a-SiO2 surface, OH coverage 4.1 nm⁻², etch step (*O)2SiF(OH) + HF(g) + HF(g) → (*O)2SiF2 + HF(g) + H2O(g) (HF replacing OH, with a second HF as the proton's relay), bonded neighbors of one Si in the initial state: F (1.59 Å), O (1.59 Å), O (1.61 Å), O (1.63 Å), lateral cell area 1.45 nm² / HSE06-D3(BJ)//r2SCAN+rVV10 (remark: not checked against measurements; one patch of a glass that a learned potential made; one site of one small amorphous model; the reference surface relaxed to a lower form; the surface is metastable, as it has a lower form) / co-adsorption energy of both molecules before reaction (negative if bound) -0.95 eV / reaction energy ΔE = E(separated products) − E(separated reactants) -0.14 eV / energy of reaction from the isolated reactants to the adsorbed products, without desorption -1.04 eV / energy required to desorb both product molecules into the gas phase 0.90 eV